Calculated properties

crystal, space group, functional, formation energy per atom [eV per atom], experimental value
LaB6, Pm-3m, DFT-r2SCAN, -0.63, "formation enthalpy -400.4 kJ/mol (298 K, solution calorimetry in Pt)"